Simulation summary

A Cl atom (in Cl3Si; bonded to Si; one of 3 alike) of the adsorbed product of the step O-H* + SiCl4 → O-SiCl3* + HCl on hydroxylated wurtzite ZnO(10-10) with 3.0 terminal OH, 3.0 bridging OH and 3.0 H2O per nm² (at a coverage of 0.75/nm²) was studied in HSE06 ΔSCF on r²SCAN+rVV10 geometries (remark: not checked against measurements; the product may have lower forms), where its Cl 2p3/2 binding energy shift relative to Cl bonded to Si in gas-phase SiCl4 equals -1.83 eV.
gaseous P(iPr)Cl2 (name: dichloro(isopropyl)phosphine) was studied in binary-encounter-Bethe (BEB) theory on G0W0 levels//ωB97X-D3(BJ) (remark: not checked against measurements), where its electron energy E_max at peak ionization cross section equals 69 eV.
The reaction N2H4(g) → NH2* + NH2* (dissociative adsorption; NH2 goes to the In rest atom and NH2 to the In adatom) at an adatom and the nearest rest atom (bare In and bare In) on 2×2 In adatom structure of clean InN(0001) (in-plane supercell area 1.30 nm²) was studied in r²SCAN+rVV10 (remark: not checked against measurements), where its adsorption energy prior to reaction, negative for binding equals -1.92 eV and its reaction energy with the separated reactants as the zero of energy, to the product equals -3.74 eV.
a Si vacancy near the interface of nitrided SiO2 on Si0.75Ge0.25(110) strained to Si (distance into Si0.75Ge0.25 from interface 1: 8.5 Å, first coordination shell of 3 Ge and 1 Si) was studied in HSE06 (remark: one site in one model), where its integrated spin density in charge state -1 equals 1 μ_B, its minimum germanium–germanium separation across the vacancy in the -1 charge state equals 2.90 Å and its maximum Hirshfeld spin moment on a single atom (Si), charge state -1 equals 0.28 μ_B.
Within PBEsol ΔSCF on HSE06 geometries, an added Cl atom (bonded to 2 Al at 2.36 to 2.42 Å with an angle of 109°; 0.3 Å into the amorphous Al2O3 from the interface) at an O vacancy with added 2 Cl (charge 0; 0.4 Å into the amorphous InGaZnO4 from the interface) in a stack of amorphous Al2O3 on amorphous InGaZnO4 (remark: atoms' shifts narrowly missed their lab check; one small model of the interface; includes a wider rearrangement of the stack) is found to have a core-level Cl 2p3/2 binding energy (on a scale that puts the mean O 1s line of the amorphous Al2O3 at 531 eV, calibrated to one measured line of each element) of 198.78 eV.
an individual indium atom adsorbed on Si(111) whose outermost atoms are each terminated by one chlorine atom was studied in transition-state theory on PBEsol with r²SCAN+rVV10's prefactor (remark: the same calculation in r2SCAN+rVV10 missed its lab check on barriers), where its Γ_hop per path in the easiest direction at 25 °C equals 7.2e+09 s⁻¹ and its Γ_hop per path in the easiest direction at 100 °C equals 2.1e+10 s⁻¹.
Within LC-ωPBE-D3(BJ)/SMD//B3LYP-D4, the aqueous cleavage of the In-O bond of In(OH)2(H2O)-OIn(OH)2(H2O) (a cluster model of In2O3) by H2SO4 (3 further explicit waters, etchant at 1 mol/L, its parts already together, a path on which the metal first binds the new group) (remark: this method missed its lab check; includes the metal's uptake of water; the metal may hold too few waters; forms with a further bridge, which can be much lower, were left out) is found to have a Gibbs free energy change from the separated reactants to the bond-intact intermediate bearing a new non-water ligand on the metal center at 25 °C of -152.1 kJ/mol, a ΔG_TS2 relative to the free reactants (In-O breaking, T = 25 °C) of -94.6 kJ/mol and a ΔG_PC relative to isolated reactants (T = 25 °C) of -117.0 kJ/mol.
Within r²SCAN, a Ga atom (bonded to 4 O; 3.86 Å from the defect) at an O vacancy holding two H (charge +2; as one H on metal and a hydroxyl; the missing O was bonded to 2 In and 2 Zn; nearest metals Zn at 1.9 Å, In at 2.2 Å, In at 2.5 Å, Zn at 2.6 Å and Ga at 3.3 Å) in amorphous 1:1:2 indium-gallium-zinc oxide (remark: not checked against measurements; a learned potential made the glass; without the cell's charged background, about 0.2 eV higher per unit of positive charge; with the core hole its sign may differ) is found to have a ΔE_B(Ga 1s, initial state) with respect to the pristine-film Ga average of 0.07 eV and an initial-state chemical shift of the Ga 1s XPS binding energy from the same atom's defect-free value of 0.13 eV.
The complex formed by an Y-for-Ti substitution and an Y-for-Ti substitution in anatase titania (charge -1, spin 1/2, about C1 symmetry, nucleus: O with 3 Ti at 1.91 to 2.01 Å, 2.59 Å from the atom with the most spin) was studied in HSE06, where its Fermi contact hyperfine coupling a_iso of ¹⁷O equals -13.7 MHz, its electron–nuclear dipolar coupling constant T for ¹⁷O (A∥ = A_iso + 2T) equals -8.49 MHz, its C_Q(¹⁷O) equals 1.27 MHz, its EFG asymmetry parameter η equals 0.85, its atomic spin population (Voronoi partitioning) equals 0.048 electrons and its integrated s spin density inside the atomic PAW sphere equals 0.002 electrons.
A Cr-for-Ta substitution in ditantalum nitride (space group P-31m) (chemical potentials bounded by the elemental phases or spontaneous vacancy formation, competing compounds not considered) was studied in optB86b-vdW on r²SCAN geometries (remark: not checked against measurements), where its Cr impurity formation energy in the Ta-rich limit, referenced to bulk Cr equals 1.45 eV and its Cr impurity formation energy in the N-rich limit, referenced to bulk Cr equals -0.10 eV.
Li on Ca's site next to a vacancy of Ca in CaF2 (space group Fm-3m) (in the lowest form on its migration path) was studied in r²SCAN (remark: the pair may not be bound; an unsure charge correction; not checked against measurements), where its ΔV_rel (q = -3, E_F = E_V) equals 22.3 Å3 and its Ω_rel for q = -3 with E_F at the conduction-band minimum equals -10.0 Å3.
the gas-phase dissociation Mg(NHMe)(NEtMe)⁻ → Mg(NHMe)⁻ + NEtMe was studied in ωB97M-V//ωB97X-D3(BJ) (remark: not checked against measurements), where its energy change on dissociation at 0 K equals 2.04 eV.